PBEsol predicts that TiBaN2 (I-42d, tetragonal) has a lowest q = 0 optical phonon frequency ν_opt (minus sign if imaginary) of 83.75 1/cm, a mean clamped-ion dielectric constant of 7.832 and an orientationally averaged refractive index in the long-wavelength limit of 2.799.